Calculations on a Vac_Hg (q = 0) center in BeHgGeSe4 (I-4, no. 82) (35-atom supercell) with r2SCAN yield a net μ_spin per cell of 1.999 μ_B and a largest local magnetic moment (spin contribution) of 0.207 μ_B.

Calculations on a Nb_Ga center in rock-salt gallium nitride (Fm-3m, no. 225) (1/27 substitution) with WC (remark: doubtful: the moment doesn't fit the electron count, so bands are partly filled on this k-mesh) yield a net μ_spin per cell of 0.667 μ_B and a largest local magnetic moment (spin contribution) of 0.459 μ_B.

With PBEsol+U, we obtain for a Ga_Ti center in monoclinic barium orthotitanate (1/4 substitution) a net μ_spin per cell of 0.999 μ_B and a largest local magnetic moment (spin contribution) of 0.500 μ_B.

With LDA, we obtain for a Te_I center in gamma-silver sulfide iodide (1/9 substitution) (remark: doubtful) a net μ_spin per cell of 0.481 μ_B and a largest local magnetic moment (spin contribution) of 0.127 μ_B.

Calculations on a Bi_Te center (site 2 of 2) in CaAl2Te4 (Cccm, no. 66) (1/16 substitution) with r2SCAN+rVV10 yield a net μ_spin per cell of 1 μ_B and a largest local magnetic moment (spin contribution) of 0.284 μ_B.

Calculations on a Se_Cu center in delafossite ScCuO2 (R-3m, no. 166) (1/7 substitution) with PBEsol yield a net μ_spin per cell of 1 μ_B and a largest local magnetic moment (spin contribution) of 0.173 μ_B.

Calculations on a Ga_Cd center (site 2 of 3) in ordered Mg0.25Cd0.75Te (Cm, no. 8) (1/12 substitution) with r2SCAN (remark: doubtful: the moment doesn't fit the electron count, so bands are partly filled on this k-mesh) yield a net μ_spin per cell of 0.629 μ_B and a largest local magnetic moment (spin contribution) of 0.154 μ_B.

Calculations on a N_O center (3-fold site) in glaserite-type K3NaMo2O8 (P-3m1, no. 164) (1/24 substitution) with r2SCAN yield a net μ_spin per cell of 1 μ_B and a largest local magnetic moment (spin contribution) of 0.617 μ_B.

Calculations on a N_O center (site 3 of 3) in MgY2HfO6 (P2_1/c, no. 14) (1/24 substitution) with r2SCAN yield a net μ_spin per cell of 1 μ_B and a largest local magnetic moment (spin contribution) of 0.707 μ_B.

Calculations on a Vac_Al (q = 0) center (site 3 of 3) in Sc4Al3N7 (Cm, no. 8) (42-atom supercell) with PBEsol+SOC yield a net μ_spin per cell of 0.996 μ_B, a largest local magnetic moment (spin contribution) of 0.155 μ_B and a maximum magnitude of the site-projected orbital moment of 0.000 μ_B.

Calculations on an Au_Pt center in RhPt2ZnO6 (Cmmm, no. 65) (1/6 substitution) with BEEF-vdW (remark: doubtful: the k-mesh, or the interpolation on it, may be too coarse) yield a net μ_spin per cell of 0.248 μ_B and a largest local magnetic moment (spin contribution) of 0.091 μ_B.

With TM, we obtain for a Vac_F (q = 0) center (site 1 of 2) in Cs5F4Cl (C2/m, no. 12) (30-atom supercell) (remark: doubtful: the moment doesn't fit the electron count, so bands are partly filled on this k-mesh) a net μ_spin per cell of 0.819 μ_B and a largest local magnetic moment (spin contribution) of 0.020 μ_B.

With LDA+U, we obtain for a F_O center (site 1 of 2) in LaFeAl2O6 (R3, no. 146) (16.7% F substitution) (remark: not the ground state) a net μ_spin per cell of 4 μ_B and a largest local magnetic moment (spin contribution) of 3.691 μ_B.

With HISS, we obtain for an As_Te center in Ag2In2S3Te (C2, no. 5) (12.5% As substitution) a net μ_spin per cell of 1 μ_B and a largest local magnetic moment (spin contribution) of 0.410 μ_B.

With LDA, we obtain for a N_O center (2-fold site) in Ca3Ga2O6 (I4/mmm, no. 139) (16.7% N substitution) a net μ_spin per cell of 1 μ_B and a largest local magnetic moment (spin contribution) of 0.529 μ_B.

Calculations on a Pb_Bi (q = 0) center (site 2 of 3) in PbBi3Fe3TiO12 (P1, no. 1) (40-atom supercell) with vdW-DF-C09 (remark: not the ground state) yield a net μ_spin per cell of 29 μ_B and a largest local magnetic moment (spin contribution) of 3.940 μ_B.

With r2SCAN+rVV10, we obtain for a Cr_Ca center (11-fold site) in Ca3SiO (Imma, no. 74) (1/18 substitution) a net μ_spin per cell of 4.031 μ_B and a largest local magnetic moment (spin contribution) of 3.390 μ_B.

With PBEsol, we obtain for P substituting for O (site 2 of 4) in SrBi2O4 (C2/m) (1 in 16) a net μ_spin per cell of 1 μ_B and a largest local magnetic moment (spin contribution) of 0.848 μ_B.

With r2SCAN+D3(BJ)-ATM, we obtain for In substituting for Ti in Sr2HfTiO6 (C2/m) (1 in 4) a net μ_spin per cell of 1 μ_B and a largest local magnetic moment (spin contribution) of 0.112 μ_B.

With LDA, we obtain for a neutral N vacancy (site 1 of 2) in Ga6N2P3As (P3m1) (36-atom cell) (remark: doubtful) a net μ_spin per cell of 0.000 μ_B and a largest local magnetic moment (spin contribution) of 0.000 μ_B.

With r2SCAN, we obtain for a N_Cl (q = 0) center in H6CoN2Cl2 (Imma, no. 74) (44-atom supercell) a net μ_spin per cell of 8 μ_B and a largest local magnetic moment (spin contribution) of 2.489 μ_B.

With HLE16, we obtain for a Na_i (q = 0) center in NaNpCO5 (Pmn2_1, no. 31) (32-atom supercell) a net μ_spin per cell of 9.002 μ_B and a largest local magnetic moment (spin contribution) of 2.822 μ_B.

With r2SCAN, we obtain for neutral interstitial vanadium in V2CrGaO6 (R3, no. 146) (40-atom supercell) a net μ_spin per cell of 9 μ_B and a largest local magnetic moment (spin contribution) of 2.376 μ_B.

Calculations on O substituting for F in NaLi2MoF6 (R-3) (1 in 24) with r2SCAN yield a net μ_spin per cell of 11 μ_B and a largest local magnetic moment (spin contribution) of 1.989 μ_B.

Calculations on a Vac_P (q = 0) center (site 5 of 8) in ordered Ga0.625Al0.375P (Cm, no. 8) (32-atom supercell) with HSE06 (remark: doubtful) yield a net μ_spin per cell of 0.000 μ_B and a largest local magnetic moment (spin contribution) of 0.000 μ_B.

With mBJ, we obtain for a Cu_Al center in B3 aluminum arsenide (1/16 substitution) (remark: doubtful: the moment doesn't fit the electron count, so bands are partly filled on this k-mesh) a net μ_spin per cell of 0.889 μ_B and a largest local magnetic moment (spin contribution) of 0.202 μ_B.

With LDA, we obtain for a neutral Ca vacancy in CaTlTeI (R3m) (28-atom cell) (remark: doubtful: the moment doesn't fit the electron count, so bands are partly filled on this k-mesh) a net μ_spin per cell of 0.956 μ_B and a largest local magnetic moment (spin contribution) of 0.089 μ_B.

Calculations on a Nb_Ge center in thortveitite-type scandium pyrogermanate (1/6 substitution) with mTASK yield a net μ_spin per cell of 1 μ_B and a largest local magnetic moment (spin contribution) of 0.759 μ_B.

Calculations on As substituting for O (5-fold site) in Cs3ReO4 (Imm2) (25% As) with HSEsol yield a net μ_spin per cell of 1 μ_B.

With PBEsol, we obtain for V substituting for Al (next to 1 N) in Al6C3N2 (R-3m) (1 in 24) (remark: doubtful: the moment doesn't fit the electron count, so bands are partly filled on this k-mesh) a net μ_spin per cell of 2.128 μ_B and a largest local magnetic moment (spin contribution) of 1.317 μ_B.

Calculations on a Zn_Na center in KNaOsCl6 (P312, no. 149) (1/6 substitution) with PBEsol yield a net μ_spin per cell of 11 μ_B and a largest local magnetic moment (spin contribution) of 1.195 μ_B.

With PBEsol, we obtain for a C_O center (site 1 of 2) in magnesium orthosilicate (P-3m1, no. 164) (1/24 substitution) a net μ_spin per cell of 2 μ_B and a largest local magnetic moment (spin contribution) of 0.914 μ_B.